First-principles data

gaseous WHF3, name: trifluorohydridotungsten / r2SCAN-D4//ωB97X-D3(BJ) (remark: not checked against measurements; a ground state's spin is unsure) / adiabatic electron affinity 1.29 eV / anion vertical detachment energy 2.31 eV
gaseous InEt2(hmds), name: (bis(trimethylsilyl)amido)diethylindium (INCA-1) / r2SCAN-D4//ωB97X-D3(BJ) (remark: not checked against measurements) / vertical ionization energy 7.31 eV / adiabatic ionization energy 7.11 eV / adiabatic electron affinity 0.77 eV / anion vertical detachment energy 1.67 eV
surface step IrF₆* + Si* → IrF₅* + SiF* on the (111) face of iridium / rev-vdW-DF2 (remark: this method missed its lab check) / activation barrier from the separately adsorbed reactants 0.39 eV
thallium-doped SiGe (F-43m) with a dopant concentration of 7.3×10²⁰ atoms/cm³ (3.12% of the germanium replaced), ordered alloy, periodic dopants in charge state q = 0, undoped lattice parameters from r2SCAN, w/o SOC / r2SCAN meta-GGA (remark: not checked against measurements) / Fermi level below the valence band edge 0.274 eV / Fermi level below the conduction band edge 0.912 eV
elementary step Al(N(CH₃)₂)3I* → Al(N(CH₃)₂)3* + I* on the Al termination of θ-CuAl₂(001) / RPBE//rev-vdW-DF2 / activation barrier from the adsorbed reactant 0.56 eV
W₂Br₈S₂ in solid form, molecular crystal, space group P21/c, Z = 2 in the primitive cell / r2SCAN+rVV10//rev-vdW-DF2 (remark: the same calculation in rev-vdW-DF2 missed its lab check on differences between like compounds; melting and decomposition are ignored; the crystal's vibrations may need more k-points) / log10 of the vapor pressure in Pa (25 °C) -1.6 / log10 of the vapor pressure in Pa (75 °C) 0.8 / log10 of the vapor pressure in Pa (125 °C) 2.5 / log10 of the vapor pressure in Pa (175 °C) 3.9 / sublimation temperature at a vapor pressure of 1 Torr 386 K
amorphous InGaZnO4 of low density (5.53 g/cm³), Ga atom (bonded to 4 O at 1.81 to 1.86 Å) (the 3rd highest in coupling of 3 such), defect-free, quenched sample 1 / r2SCAN with semicore states (remark: such values missed their lab check; a learned potential made the glass) / quadrupole coupling C_Q of ⁷¹Ga 11.1 MHz
the reaction 3 Rh(CH2CHCH2)3(g) + 2 Si2H6(g) → Rh3Si4(s) + 9 CH3CHCH2(g) + 3/2 H2(g) / ωB97M(2) with measured sublimation enthalpies and rev-vdW-DF2's formation energy of the solid (remark: the same calculation in ωB97M-V missed its lab check) / reaction enthalpy at 298 K -11.27 eV
free-standing rutile (P42/mnm) TiO₂(100) slab with 6 cation layers, (2×2) cell, 8 H₂O(ads)/54 Å² on each side / r2SCAN+rVV10 (remark: not checked against measurements) / polar displacement of the cations relative to the anions in the film's middle (in-plane magnitude) 0.042 Å / polar displacement of the cations relative to the anions in the film's middle (out-of-plane magnitude) 0.000 Å
SiOCH, modeled as methylated amorphous SiO₂ with 2.8 Si-CH₃ and 1.4 OH per nm², reaction [C2H3O2]* + Ru(dmpd)2 → dmpd* + [C2H3O2]Ru(dmpd) (Ru(dmpd)2 = bis(2,4-dimethylpentadienyl)ruthenium) at a full inhibitor layer of acetic acid (bound by AcOH + OH* → C2H3O2* + H2O; 0.7 per nm²), surface cell area 1.45 nm², p = 10 Pa / transition-state theory on HSE06-D3(BJ)//r2SCAN+rVV10 (remark: not checked against measurements; a higher saddle may lie on the way; a spectator ligand has slipped on or left its metal; from a constrained structure, not a true saddle; one patch of a glass that a learned potential made; the slab may have a lower form; with estimated vibrations) / log10 of the rate constant of the reaction from the adsorbed state in s⁻¹ (250 °C) -23.8
HCOOH* → CHOH* + O* on Mo(110) precovered with 7.1 F/nm², slab area 1.12 × 10⁻¹⁴ cm² per cell / RPBE//rev-vdW-DF2 (remark: not checked against measurements; the layer rearranges into a higher form than its reference, and a lower one may exist) / reaction energy (each species adsorbed separately) -0.58 eV
Si2N2O [Cmc21], B on Si's site next to interstitial H, in its lowest form at each charge / HSE06 hybrid DFT (remark: the supercell may bias an open shell's anisotropy; not checked against measurements) / change in formation energy at a hydrostatic volume change of -1.5% (charge +1, Fermi level at the valence band top) -163 meV / change in formation energy at -2% biaxial strain in the (001) plane (charge +1, Fermi level at the valence band top) -473 meV / change in formation energy at -1% strain under uniaxial stress along [100] (charge +1, Fermi level at the valence band top) -92 meV
amorphous Ga-Zn oxide (Ga:Zn = 1:5), Zn atom (neighbours O at 1.87 and 1.89 Å; nearest metal Zn at 2.64 Å; 1.74 Å from the defect) with the most spin in its sphere at an O vacancy (charge +1; the missing O was bonded to 4 Zn; nearest metals Zn at 1.7 Å, Zn at 1.9 Å, Zn at 2.1 Å, Zn at 2.5 Å and Zn at 3.4 Å) / LAK on r2SCAN geometries (remark: a learned potential made the glass; this form is never the stable one in HSE06) / net s spin on the atom (in its PAW sphere) 0.050 electrons / net p spin on the atom (in its PAW sphere) 0.063 electrons / net d spin on the atom (in its PAW sphere) 0.014 electrons
substitutional F at the O site in a-InGaZnO with In:Ga:Zn = 1:2:1, EF at the conduction band edge, referenced to half the total energies of F₂ and O₂ / r2SCAN meta-GGA (remark: a learned potential made the glass; not checked against measurements; some of its traps are shallow in r2SCAN, and may ionise in a larger cell) / standard deviation over sites of the formation energy (charge -1) 0.33 eV
Ia-3 In₂O₃ with 9.5×10²⁰ H atoms/cm³ occupying 2.08% of the O positions, neutral dopants on a regular lattice, r2SCAN cell of the dopant-free crystal, SOC off / r2SCAN meta-GGA (remark: not checked against measurements) / band velocity relative to the undoped band's (corrected for the array's band folding, at the Fermi surface) 0.89 / spectral weight kept by the unfolded band (at the Fermi surface) 91 % / share of the band on H (at the Fermi surface) 0.8 % / share of the band on the replaced atom before doping (at the Fermi surface) 0.9 %
solid CH3GeNO (SMILES O=C=[N][GeH3]), molecular solid, orthorhombic Pnma, 4 formula units per unit cell / rev-vdW-DF2 (remark: this method missed its lab check on differences between like compounds; this functional's sublimation energies depend on the pseudopotentials) / static sublimation energy (no vibrations) 53.5 kJ/mol / sublimation enthalpy at 298 K 47.2 kJ/mol / energy to separate the crystal into unrelaxed molecules 58.1 kJ/mol / energy change of a free molecule on relaxing from its shape in the crystal -4.6 kJ/mol
breaking of the germanium–germanium bond in Ge(SiH₃)₂(OH)-GeH₃ (a molecular model of SiGe) by reaction with liquid water, associative pathway in pure water, 3 extra explicit H2O / LC-ωPBE-D3(BJ)/SMD//B3LYP-D4 (remark: this method missed its lab check; ωB97M-V's barriers for Ge and SiGe are far above those from measured etch rates) / Gibbs energy barrier at 25 °C (largest rise from the reactants or any minimum reached first) 158.8 kJ/mol / log10 of the Eyring rate per bond in s⁻¹ (25 °C, in pure water) -15.0
a regular Si-O bond near the interface of amorphous SiO2 on amorphous InGaZnO4 (model 2), 2.1 Å into the amorphous SiO2 from interface 1, total charge 0, reaction: Si-O + H2O → Si-OH + H-O / HISS (remark: one path at one site in one model; may include a change elsewhere in the stack; not checked against measurements) / energy of the initial state relative to the neutral site alone and H2O in the gas 0.02 eV / energy of the transition state relative to the neutral site alone and H2O in the gas 1.71 eV / energy of the final state relative to the neutral site alone and H2O in the gas 0.62 eV
reaction SiCl2SiCl3* → SiCl3* + SiCl2* on Si-terminated tetragonal MoSi2(112) precovered with 3.2 CH per nm², slab area 1.24 × 10⁻¹⁴ cm² per cell / r2SCAN+rVV10//rev-vdW-DF2 (remark: not checked against measurements; the surface itself rearranges) / reaction energy (each species adsorbed separately) -0.80 eV
bare Ru(0001), tetrakis(dimethylamido)titanium adsorbed on a full inhibitor layer of acetylacetone (enol) (bound by Hacac → C5H7O2* + ½ H2; 2.5 per nm²), less one molecule per cell,, 1.57 nm² cell / r2SCAN+rVV10 (remark: not checked against measurements) / molecular adsorption energy (negative if bound) -1.00 eV
zinc blende SiGe, Rh incorporated on the Si sublattice (Rh(Si)), ordered compound, not a random alloy, M_tot(q = +1) = 0 μB, M_tot(q = 0) = 1 μB / HISS (remark: the same atoms are lower as another defect; such barriers missed their lab check, and real ones can be far lower) / Marcus capture barrier (electron capture at charge +1) 0.57 eV / Marcus capture barrier (hole capture at charge 0) 0.27 eV
amorphous multicomponent oxide with In, Ga and Zn cations in a mole ratio of 1:1:2, O atom (bonded to 1 In, 1 Ga and 3 Zn; to 1 In, 1 Ga and 2 Zn without the defect; 3.93 Å from the defect) at an O vacancy (charge 0; the missing O was bonded to 1 In, 1 Ga and 2 Zn; nearest metals Zn at 1.6 Å, In at 1.9 Å, Zn at 2.3 Å, Ga at 2.5 Å and Zn at 3.2 Å) / r2SCAN meta-GGA (remark: such values missed their lab check; a learned potential made the glass; it may ionize in a larger cell; includes a lasting rearrangement of the glass) / quadrupole coupling C_Q of ¹⁷O -1.86 MHz / field-gradient asymmetry η 0.45
hexafluoroacetylacetone (enol) adsorbed on bare Co(0001), coverage 0.68 per nm², intact / vdW-DF2 / shortest bond from adsorbate C to surface Co 2.06 Å
Si(100)-(2×1) with every dimer capped by one OH and one H, the OH groups aligned on one side of the row, surface Si atom (bonded to O and Si, and to 2 O of the adsorbate; 0.4 Å below the adsorbate-free surface's top heavy atom) beside reacted RuO4 (split into O2Ru (on Si) and 2 × O (on Si)), adsorbed at an areal density of 0.85/nm² / r2SCAN ΔSCF on r2SCAN+rVV10 geometries (remark: its lab check passed, but had no case like this; other products may be lower) / core-level Si 2p3/2 binding energy (from the vacuum level of the adsorbate-free surface, calibrated to one measured line) 105.77 eV / core-level Si 2p3/2 binding-energy shift (relative to the substrate's own line) 2.20 eV / initial-state part of the Si 2p3/2 shift (relative to the substrate's own line) 1.02 eV / final-state (screening) part of the Si 2p3/2 shift (relative to the substrate's own line) 1.18 eV